Computed values

r2SCAN gives the hcp Ru (10-13)[1-210] symmetrical tilt grain boundary containing Ag (substitutional at Ru site, 4.5 solute atoms/nm²) a shortest Ag–Ag interatomic distance of 2.70 Å, a minimum Ag–Ru separation of 2.78 Å, a Bader charge of the Ag solute of -0.07 e and a segregation-induced normal expansion of the grain boundary, relative to the undecorated boundary of 0.12 Å.